Calculated properties

| Compound | System | Functional | Remark | Site-projected s spin magnetisation (PAW sphere) [electrons] | Atomic p spin population (PAW sphere) [electrons] | d-projected spin population within the atomic PAW sphere [electrons] |
|---|---|---|---|---|---|---|
| amorphous InGaZnO4 | Ga atom (neighbours O at 1.82, 1.84 and 1.90 Å; nearest metal In at 3.11 Å; 1.85 Å from the defect) with the most spin in its sphere at an O vacancy (charge +1; the missing O was bonded to 2 In and 1 Ga; nearest metals Ga at 1.9 Å, In at 2.1 Å, In at 3.0 Å, Ga at 3.7 Å and Ga at 3.7 Å) | LAK on r2SCAN geometries | a learned potential made the glass; it may ionize in a larger cell; this form is never the stable one in HSE06 | 0.104 | 0.084 | 0.005 |